1. a-InGaZnO4, metal with a share of the trapped electrons at an O vacancy holding one H (charge -1; with two electrons trapped on metals): r2SCAN ΔSCF (remark: not checked against measurements; a learned potential made the glass; without the cell's charged background, about 0.2 eV higher per unit of positive charge; most sites may ionize in a larger cell; some sites aren't minima in HSE06; some sites include a lasting rearrangement of the glass; most sites are probably less stable than at charge +1) average In 3d chemical shift at 50 indium sites from the mean indium binding energy in the defect-free film -0.46 eV, min. ΔBE(In 3d) (50 In sites, vs. mean In BE of the defect-free film) -1.19 eV, In 3d core-level binding energy shift relative to the In average in the defect-free film (maximum over 50 sites where the atom is In) 0.39 eV, In 3d BE shift vs. the defect-free film's In mean (average of the 14 sites with 3 O as bonded neighbors) -0.36 eV, In 3d BE shift vs. the defect-free film's In mean (average of the 22 sites with 4 O as bonded neighbors) -0.54 eV, mean In 3d binding-energy shift of the 4 sites coordinated by 4 O and 1 H, referenced to the mean for In in the defect-free film -0.52 eV
2. amorphous InGaZnO_x (In/Ga/Zn molar ratio 2/1/3), nearest metal to an H on metal at an O vacancy holding one H (charge -1; with two electrons trapped on metals): r2SCAN ΔSCF (remark: not checked against measurements; a learned potential made the glass; without the cell's charged background, about 0.2 eV higher per unit of positive charge; most sites may ionize in a larger cell; some sites aren't minima in HSE06; some sites include a lasting rearrangement of the glass; most sites are probably less stable than at charge +1) mean In 3d binding-energy shift of the 3 sites coordinated by 4 O and 1 H, referenced to the mean for In in the defect-free film -0.03 eV, mean In 3d binding-energy shift of the 5 sites coordinated by 5 O and 1 H, referenced to the mean for In in the defect-free film -0.22 eV, average Zn 2p chemical shift at 11 zinc sites from the mean zinc binding energy in the defect-free film 0.21 eV, min. ΔBE(Zn 2p) (11 Zn sites, vs. mean Zn BE of the defect-free film) -0.12 eV, Zn 2p core-level binding energy shift relative to the Zn average in the defect-free film (maximum over 11 sites where the atom is Zn) 0.60 eV, mean Zn 2p binding-energy shift of the 8 sites coordinated by 3 O and 1 H, referenced to the mean for Zn in the defect-free film 0.30 eV
3. amorphous InGaO_x (In/Ga = 3/1), In atom (neighbours O at 2.07, 2.11, 2.22 and 2.32 Å; H at 1.97 Å; nearest metal In at 3.33 Å; 1.97 Å from the defect) at an O vacancy holding one H (charge -1; as H on metal; the missing O was bonded to 4 In; nearest metals In at 2.0 Å, In at 2.3 Å, In at 2.3 Å, In at 2.3 Å and In at 3.6 Å): LAK ΔSCF on r2SCAN geometries (remark: not checked against measurements; a learned potential made the glass; it may ionize in a larger cell; metals trap two of the electrons, and in HSE06 such forms are almost never as stable as charge +1; without the cell's charged background, about 0.2 eV higher per unit of positive charge) ΔEB(In 3d) with respect to the pristine-film In average 0.53 eV
4. amorphous InGaO_x (In/Ga = 2/1), In atom (with a share of the trapped electrons; neighbours O at 2.18, 2.22, 2.37, 2.38 and 2.52 Å; nearest metal Ga at 2.72 Å; 3.42 Å from the defect) at an O vacancy holding one H (charge -1; as H on metal; the missing O was bonded to 2 In and 1 Ga; nearest metals Ga at 1.9 Å, In at 2.1 Å, In at 2.3 Å, In at 3.2 Å and Ga at 3.3 Å): HSE06 ΔSCF on r2SCAN geometries (remark: not checked against measurements; a learned potential made the glass; metals trap two of the electrons, and in HSE06 such forms are almost never as stable as charge +1; without the cell's charged background, about 0.2 eV higher per unit of positive charge) ΔEB(In 3d) with respect to the pristine-film In average -0.31 eV
5. amorphous InZnO_x (In/Zn = 2/1), In atom (with a share of the trapped electrons; neighbours O at 2.15, 2.25, 2.31 and 2.31 Å; nearest metal In at 2.77 Å; 2.65 Å from the defect) at interstitial H (charge -1; as a hydroxyl; nearest metals In at 2.5 Å, Zn at 2.5 Å, In at 2.6 Å, In at 2.7 Å and In at 3.0 Å): LAK ΔSCF on r2SCAN geometries (remark: not checked against measurements; a learned potential made the glass; it may ionize in a larger cell; metals trap two of the electrons, and in HSE06 such forms are almost never as stable as charge +1; without the cell's charged background, about 0.2 eV higher per unit of positive charge) ΔEB(In 3d) with respect to the pristine-film In average -0.11 eV
6. amorphous InGaZnO_x (In/Ga/Zn molar ratio 2/3/1), In atom (neighbours O at 2.16, 2.20, 2.21, 2.22 and 2.49 Å; H at 1.81 Å; nearest metal Ga at 3.02 Å; 1.81 Å from the defect) at an O vacancy with one H 2.1 Å away (charge -1; as H on metal; the missing O was bonded to 1 In and 2 Ga; the metals nearest to the vacant site are Ga at 1.6 Å, Ga at 1.6 Å, In at 2.3 Å, Ga at 3.5 Å and Ga at 3.8 Å): HSE06 ΔSCF on r2SCAN geometries (remark: not checked against measurements; a learned potential made the glass; metals trap two of the electrons, and in HSE06 such forms are almost never as stable as charge +1; without the cell's charged background, about 0.2 eV higher per unit of positive charge) ΔEB(In 3d) with respect to the pristine-film In average 0.11 eV
7. amorphous InGaZnO_x (In/Ga/Zn molar ratio 3/1/2), metal with a share of the trapped electrons at an O vacancy holding one H (charge -1; with two electrons trapped on metals): LAK ΔSCF on r2SCAN geometries (remark: not checked against measurements; a learned potential made the glass; without the cell's charged background, about 0.2 eV higher per unit of positive charge; most sites may ionize in a larger cell; some sites aren't minima in HSE06; some sites include a lasting rearrangement of the glass; most sites are probably less stable than at charge +1) In 3d BE shift vs. the defect-free film's In mean (average of the 7 sites with 5 O as bonded neighbors) -0.36 eV
8. amorphous InGaZnO_x (In/Ga/Zn molar ratio 5/1/6), In atom (with a share of the trapped electrons; neighbours O at 2.20, 2.20, 2.21 and 2.60 Å; nearest metal In at 3.06 Å; 1.67 Å from the defect) at an O vacancy (charge 0; the missing O was bonded to 2 In and 2 Zn; nearest metals In at 1.7 Å, Zn at 1.7 Å, In at 2.4 Å, Zn at 2.7 Å and Zn at 3.1 Å): HSE06 ΔSCF on r2SCAN geometries (remark: not checked against measurements; a learned potential made the glass) ΔEB(In 3d) with respect to the pristine-film In average -0.44 eV
9. amorphous InGaZnO_x (In/Ga/Zn molar ratio 10/1/1), In atom (neighbours O at 2.03, 2.08, 2.10 and 2.12 Å; nearest metal In at 3.22 Å; 2.25 Å from the defect) at an O vacancy (charge +2; the missing O was bonded to 4 In; nearest metals In at 2.2 Å, In at 2.4 Å, In at 2.7 Å, In at 2.8 Å and In at 3.5 Å): HSE06 ΔSCF on r2SCAN geometries (remark: not checked against measurements; a learned potential made the glass; without the cell's charged background, about 0.2 eV higher per unit of positive charge) ΔEB(In 3d) with respect to the pristine-film In average 0.76 eV
10. amorphous InGaZnO_x (In/Ga/Zn molar ratio 3/2/1), In atom (with a share of the trapped electrons; neighbours O at 2.14, 2.26, 2.27 and 2.34 Å; nearest metal In at 3.00 Å; 4.72 Å from the defect) at interstitial H (charge -1; as a hydroxyl; nearest metals In at 2.4 Å, Zn at 2.4 Å, In at 2.5 Å, Ga at 2.6 Å and In at 3.1 Å): HSE06 ΔSCF on r2SCAN geometries (remark: not checked against measurements; a learned potential made the glass; metals trap two of the electrons, and in HSE06 such forms are almost never as stable as charge +1; without the cell's charged background, about 0.2 eV higher per unit of positive charge) ΔEB(In 3d) with respect to the pristine-film In average -0.41 eV
11. amorphous In-Zn oxide (In:Zn = 5:1), In atom (with a share of the trapped electrons; neighbours O at 2.10, 2.19 and 2.26 Å; nearest metal In at 3.26 Å; 1.86 Å from the defect) at an O vacancy (charge 0; the missing O was bonded to 4 In; nearest metals In at 1.9 Å, In at 2.3 Å, In at 2.5 Å, In at 2.7 Å and Zn at 3.1 Å): r2SCAN ΔSCF (remark: not checked against measurements; a learned potential made the glass; it may ionize in a larger cell) ΔEB(In 3d) with respect to the pristine-film In average -0.59 eV
12. a-In2O3, In atom (neighbours O at 2.05, 2.06, 2.07 and 2.11 Å; nearest metal In at 3.32 Å; 2.23 Å from the defect) at an O vacancy (charge +2; the missing O was bonded to 3 In; nearest metals In at 2.1 Å, In at 2.2 Å, In at 2.5 Å, In at 3.4 Å and In at 3.8 Å): HSE06 ΔSCF on r2SCAN geometries (remark: not checked against measurements; a learned potential made the glass; without the cell's charged background, about 0.2 eV higher per unit of positive charge) ΔEB(In 3d) with respect to the pristine-film In average 0.73 eV
13. amorphous InGaO_x (In/Ga = 1/1), In atom (neighbours O at 2.07, 2.09, 2.21, 2.22, 2.26 and 2.47 Å; nearest metal Ga at 2.95 Å; 3.39 Å from the defect) at an O vacancy (charge +2; the missing O was bonded to 1 In and 2 Ga; nearest metals Ga at 1.8 Å, Ga at 2.3 Å, In at 2.5 Å, In at 3.1 Å and In at 3.4 Å): r2SCAN ΔSCF (remark: not checked against measurements; a learned potential made the glass; without the cell's charged background, about 0.2 eV higher per unit of positive charge) ΔEB(In 3d) with respect to the pristine-film In average -0.01 eV
14. amorphous InGaZnO_x (In/Ga/Zn molar ratio 2/1/2), nearest metal to an H on metal at an O vacancy holding one H (charge -1; with two electrons trapped on metals): LAK ΔSCF on r2SCAN geometries (remark: not checked against measurements; a learned potential made the glass; without the cell's charged background, about 0.2 eV higher per unit of positive charge; most sites may ionize in a larger cell; some sites aren't minima in HSE06; some sites include a lasting rearrangement of the glass; most sites are probably less stable than at charge +1) average In 3d chemical shift at 10 indium sites from the mean indium binding energy in the defect-free film -0.13 eV, min. ΔBE(In 3d) (10 In sites, vs. mean In BE of the defect-free film) -0.42 eV, In 3d core-level binding energy shift relative to the In average in the defect-free film (maximum over 10 sites where the atom is In) 0.21 eV, mean In 3d binding-energy shift of the 3 sites coordinated by 4 O and 1 H, referenced to the mean for In in the defect-free film -0.18 eV, mean In 3d binding-energy shift of the 7 sites coordinated by 5 O and 1 H, referenced to the mean for In in the defect-free film -0.11 eV
15. amorphous In-Ga-Zn oxide (In:Ga:Zn = 2:1:1), In atom (with a share of the trapped electrons; neighbours O at 2.19, 2.23, 2.25 and 2.26 Å; nearest metal Ga at 2.61 Å; 1.61 Å from the defect) at an O vacancy (charge 0; the missing O was bonded to 1 In and 2 Ga; nearest metals In at 1.6 Å, Ga at 1.7 Å, Ga at 2.2 Å, Zn at 3.4 Å and Zn at 3.5 Å): r2SCAN ΔSCF (remark: not checked against measurements; a learned potential made the glass) ΔEB(In 3d) with respect to the pristine-film In average -0.08 eV
16. amorphous In-Ga-Zn oxide (In:Ga:Zn = 1:2:1), In atom (with a share of the trapped electrons; neighbours O at 2.13, 2.16, 2.16 and 2.58 Å; nearest metal Zn at 2.59 Å; 2.55 Å from the defect) at an O vacancy holding one H (charge -1; as H on metal; the missing O was bonded to 1 In, 1 Ga and 1 Zn; nearest metals Ga at 1.8 Å, Zn at 2.1 Å, In at 2.6 Å, Zn at 3.0 Å and Ga at 3.2 Å): HSE06 ΔSCF on r2SCAN geometries (remark: not checked against measurements; a learned potential made the glass; it may ionize in a larger cell; metals trap two of the electrons, and in HSE06 such forms are almost never as stable as charge +1; without the cell's charged background, about 0.2 eV higher per unit of positive charge) ΔEB(In 3d) with respect to the pristine-film In average -0.86 eV